DFT results

Formula; Space group; Case; Theory; Remark; Result
SrSnSeTe; Pmm2; neutral Sn-on-Sr antisite, 32-atom cell, from the pure elements; r2SCAN+rVV10; -; defect formation energy 3.8 eV
tetragonal Pd2ZnZr3; P4mm, tetragonal; neutral vacancy on the Pd sublattice (V_Pd) (13-fold site), vs. pure elements, 24 atoms/cell; r2SCAN+SOC; -; defect formation energy 2.0 eV
rhombohedral calcium tin oxide; R-3, rhombohedral; Mo-on-Sn substitution (Mo_Sn), 1-in-6 replacement; hybrid DFT (HSE06); doubtful: the run may have ended in a false, metastable or unconverged electronic or spin state; calculated HOMO-LUMO energy gap ΔEHL 0.370 eV
trigonal stannous bromide; P-3m1, trigonal; 2D form, 4L; HSEsol; -; E_vac − E_VBM 6.9 eV
cubic Cu4InSc; F-43m, cubic; -; DFT (r2SCAN); doubtful; density of states within about 0.4 eV of the Fermi energy 0.200 states/eV per atom
cubic Cl6Cs2Mn(110) slab; Fm-3m, cubic; film 14.3 angstroms in thickness; vdW-DF2; -; magnetic moment per atom 0.3 μB per atom
tetragonal CoPt3; I4/mmm, tetragonal; Fe-on-Co substitution (Fe_Co), 1-in-8 replacement; DFT (PBEsol); -; "density of states within about 0.4 eV of the Fermi energy 1.287 states/eV per atom; spin polarization near the Fermi level -26.94 %; cell spin magnetic moment 22.39 Bohr magnetons; maximum site-projected spin moment 3.076 Bohr magnetons"
trigonal Al3As6GaIn2; P31m, trigonal; neutral interstitial H (H_i), vs. pure elements, 36 atoms/cell; DFT (LDA); doubtful: it includes the strain energy of another functional's geometry; defect formation energy 1.4 eV
trigonal O8Si3Ti; P3m1, trigonal; -; hybrid DFT (HSE06); -; calculated energy gap 6.1 eV
tetragonal InTeZr(100) slab; I4/mmm, tetragonal; film 4.0 angstroms in thickness; hybrid DFT (HSE06); -; E_vac − EF 4.2 eV
Cu2NiZnTe4; I-42m; -; DFT (LDA); -; density of states within about 0.4 eV of the Fermi energy 0.711 states/eV per atom
triclinic ReTe4W; P-1, triclinic; -; rev-vdW-DF2; -; volume per atom 26 A^3/atom
TiS2; C2/m; -; DFT (LDA); -; density of states within about 0.2 eV of the Fermi energy 0.184 states/eV per atom
chalcopyrite BCuSe2; -; -; hybrid DFT (HSE06); -; "calculated largest energy gap near the Fermi level 2.422 eV; calculated HOMO-LUMO energy gap ΔEHL 2.422 eV"
K4H3Cl; Cmmm; neutral H vacancy (site 1 of 2), 48-atom cell, from the pure elements; DFT (r2SCAN); -; defect formation energy 1.1 eV
monoclinic Cu2GaLa2; C2/m, monoclinic; neutral Ga antisite on the Cu site (Ga_Cu), cell size N_atoms = 35; DFT (r2SCAN); -; density of states within about 0.4 eV of the Fermi energy 0.783 states/eV per atom
MnI2O6; P21; -; PBEsol+DMFT; not the ground state; "largest local d moment surviving at long times in the paramagnet 4.819 Bohr magnetons; instantaneous d-shell moment (maximum over sites) 4.838 Bohr magnetons"
monoclinic Ge5Sn3; Cm, monoclinic; neutral vacancy on the Sn sublattice (V_Sn) (site 3 of 3), cell size N_atoms = 32; WC; -; density of states within about 0.4 eV of the Fermi energy 0.178 states/eV per atom
triclinic BiBr5ClInRb2; P1, triclinic; -; DFT (r2SCAN); -; "harmonic mean of the directional hole effective masses 0.268 m₀; mixing energy relative to Rb2InBiCl6 and Rb2InBiBr6 in the R3 structure -0.202 meV per atom"
tetragonal BrClCuO2Sr2(100) slab; I4mm, tetragonal; film 9.8 angstroms in thickness; DFT (r2SCAN); -; surface energy per unit area 1.0 J m-2
cubic perovskite BZO; -; Ir-on-Zr substitution (Ir_Zr), 1-in-8 replacement; DFT (r2SCAN); -; substitution energy 9.1 eV
monoclinic AgAl4; C2/m, monoclinic; Ge-on-Al substitution (Ge_Al), 1-in-24 replacement; hybrid DFT (HSE06); doubtful: it includes the strain energy of another functional's geometry; substitution energy 0.5 eV
Ba3Sn2O7; Cmmm; S substituting for O (site 4 of 4), 1 in 14; DFT (r2SCAN); -; "cell length a 4.160 Å; unit-cell parameter c 4.116 Å"
Al2Mo2Ti; -; (100)-oriented slab, film thickness ~10 Å, plane indexed on the ordered lattice; BEEF-vdW; -; density of states within about 0.2 eV of the Fermi energy 0.732 states/eV per atom